Calculated properties

According to r²SCAN+U, AgCr(PO4)2 [P-1] has a formation energy per atom of -1.95 eV atom⁻¹.
At the r2SCAN level, La2Mg16Ga [R3m] shows a formation energy per atom of -0.11 eV atom⁻¹.
At the r2SCAN level, KEr(NH2)4 [C2/c] shows a formation energy per atom of -0.64 eV atom⁻¹.
According to r²SCAN+U+rVV10, FrKMnCl4 [P21/m] has a formation energy per atom of -1.98 eV atom⁻¹.
At the r2SCAN level, La6MgIn5 [Cmmm] shows a formation energy per atom of -0.57 eV atom⁻¹.
At the r2SCAN level, BaAg2Zn3 [P6/mmm] shows a formation energy per atom of -0.17 eV atom⁻¹.
According to r²SCAN+rVV10, In4Bi5 [C2/m] has a formation energy per atom of 0.05 eV atom⁻¹.
According to r2SCAN, Rb3Ho(PO4)2 [P-3m1] has a formation energy per atom of -2.81 eV atom⁻¹.
At the r2SCAN level, Mg7Au2Sn [I4/mmm] shows a formation energy per atom of -0.36 eV atom⁻¹.
At the r²SCAN+rVV10 level, Zr2Te2Se [P-3m1] shows a formation energy per atom of -1.19 eV atom⁻¹.
According to r²SCAN+U+rVV10, Mg4NiO4(OH)2 [P-3m1] has a formation energy per atom of -2.32 eV atom⁻¹.
At the r2SCAN level, CaCuGe2O6 [C2/c] shows a formation energy per atom of -1.91 eV atom⁻¹.
At the r2SCAN level, Sc2PO [R-3m] shows a formation energy per atom of -2.27 eV atom⁻¹.
According to r²SCAN+rVV10, Cs2AcBiS4 [P2/m] has a formation energy per atom of -1.56 eV atom⁻¹.
At the r2SCAN level, MnRuAs2 [Pmn2_1] shows a formation energy per atom of -0.37 eV atom⁻¹.
At the r2SCAN level, Ca3PuO6 [R-3] shows a formation energy per atom of -3.15 eV atom⁻¹.
According to r2SCAN, TiTa2Nb3 [C2/m] has a formation energy per atom of 0.02 eV atom⁻¹.
According to r2SCAN, CrAu4 [I4/m] has a formation energy per atom of -0.08 eV atom⁻¹.
According to r2SCAN, Mo2Ni5Pt5 [C2/m] has a formation energy per atom of -0.15 eV atom⁻¹.
According to r2SCAN, VCoRuIr [Pmmm] has a formation energy per atom of -0.25 eV atom⁻¹.
At the r2SCAN level, Sc2AsSe [P4/mmm] shows a formation energy per atom of -1.75 eV atom⁻¹.
According to r2SCAN, Ag6SF5 [C2/m] has a formation energy per atom of -1.00 eV atom⁻¹.
According to r2SCAN, CrRhPt2 [P4/mmm] has a formation energy per atom of -0.29 eV atom⁻¹.
At the r2SCAN level, TaNiPd [Cmcm] shows a formation energy per atom of -0.36 eV atom⁻¹.
At the r²SCAN+rVV10 level, V2Se3S [P-6m2] shows a formation energy per atom of -0.89 eV atom⁻¹.
At the r²SCAN+rVV10 level, C3H5ClN4O4 [P2_1/c] shows a formation energy per atom of -0.16 eV atom⁻¹.
At the r2SCAN level, CaSc [P4/nmm] shows a formation energy per atom of 0.13 eV atom⁻¹.
According to r²SCAN+U, Rb2CuFeCl6 [Fm-3m] has a formation energy per atom of -1.49 eV atom⁻¹.
At the r2SCAN level, CuScSnSe3 [P21/m] shows a formation energy per atom of -0.99 eV atom⁻¹.
At the r²SCAN+rVV10 level, KLi2Np3S8 [R3m] shows a formation energy per atom of -1.58 eV atom⁻¹.
According to r²SCAN+U, Ba3Fe2Ga2Al2O12 [P21] has a formation energy per atom of -2.68 eV atom⁻¹.
According to r²SCAN+rVV10, C16H18BrNO4 [P2_1] has a formation energy per atom of -0.16 eV atom⁻¹.